When an added sodium atom in amorphous SiO2 of normal density made by bond switching (for q = 0, averaged over cells with only the lowest-energy site of each counted) is calculated with r2SCAN meta-GGA (remark: not checked against measurements; the glass is a bond-switching model; charge or spin leaves the guest in some cells), the solution energy (against bulk Na) is 0.77 eV and the solution energy (against a free Na atom) is -0.31 eV.
We ran RPBE + transition-state theory with a kT/h prefactor on an undercoordinated Ge atom (three bonds to Si, one dangling bond) near the boundary between SiO2 and the (001) surface of relaxed Si0.75Ge0.25 (0.5 Å into the Si0.75Ge0.25 from interface 2, total charge 0, reaction: Ge• + H2 → Ge-H + H) (remark: one path at one site in one model; the released atom ends up bonded, not free; the same calculation in HSE06 missed its lab check) and found that its log10 of the zero-point-corrected reverse rate per second (at 125 °C) is 4.8 and its log10 of the zero-point-corrected reverse rate per second (at 400 °C) is 8.4.